First-principles data

Compound & Space group & Theory & Density [g/cm³] & Cohesive energy [eV/atom] \\
\hline
Si8BAs & P1 & r2SCAN meta-GGA & 2.79 & 4.65 \\